{"formula": "GaAs (gallium arsenide)", "case": "As-site Te next to an As antisite on the Ga site (Te(As)–As(Ga)), charge +1", "xc": "r2SCAN", "3-atom average of the As net atomic charge (Bader) at 5.0 Å from the defect center [e]": -0.66}